Calculated properties

formula; symmetry; system; theory; remark; result
LiGd; P4/nmm, tetragonal; -; r2SCAN; -; "crystal density 5.01 g/cm3; decomposition energy (negative if stable) 65 meV per atom; cohesive energy (E_coh) 2.73 eV per atom; density of states at the Fermi level 0.84 per eV per atom"
DySiO; R-3m; -; r2SCAN; 4f moments left out; net magnetization 0.00 μB per atom
PtN₂; Pa3̄, cubic; Naᵢ defect; r2SCAN; -; "binding energy of a single interstitial Na atom -8.01 eV; single-Na insertion potential -8.01 V; V(host + one Na atom) − V(host) 18.3 Å^3; difference in total cell magnetic moment (with minus without one interstitial Na atom) 0.00 μ_B"
Ba₉In₄; I4/m, tetragonal; -; r2SCAN; -; "crystal density 4.71 g/cm3; decomposition energy (negative if stable) 14 meV per atom; cohesive energy (E_coh) 2.55 eV per atom; density of states at the Fermi level 1.28 per eV per atom"
Ag₁₆CuBe₇Ge₈S₃₂; I4̄, tetragonal; -; r2SCAN; -; volume 19.9 Å^3/atom
Fe5Si2B; I4/mcm; (001) surface; RPBE; -; "Ead of H using RPBE -0.28 eV; Ead of S using RPBE -1.98 eV; RPBE adsorption energy difference E_ads(H) − E_ads(S) 1.69 eV"
1T-TiTe2; P-3m1; -; vdW-DF3-opt2; -; net magnetization 0.00 μB per atom
Ta₂Pd; Fmmm, orthorhombic; -; r²SCAN+rVV10; -; net magnetization 0.00 μB per atom